Computed values

When HfO8Ti2V (space group No. 65) (+1.6% (010) biaxial strain) is calculated with PBEsol, the magnetic moment is 0.08 μ_B/atom.